First-principles data

| crystal | space group | theory | result |
|---|---|---|---|
| Mn2TiMoO6 | #1 | r²SCAN+U | ρ_calc 5.14 g/cm³; ΔE vs. competing phases 25 meV atom⁻¹ |
| CaBiO2I | Cmcm | r²SCAN+rVV10 | ρ_calc 6.39 g/cm³; ΔE vs. competing phases -73 meV atom⁻¹; cohesive energy 4.43 eV/atom |
| MoNi5Be4 | #123 | r2SCAN meta-GGA | ρ_calc 7.44 g/cm³; ΔE vs. competing phases 3 meV atom⁻¹; cohesive energy 4.78 eV/atom; DOS at the Fermi level 0.39 per eV per atom |
| Li2Cr5O7 | #2 | r²SCAN+U | ρ_calc 4.75 g/cm³; ΔE vs. competing phases 138 meV atom⁻¹ |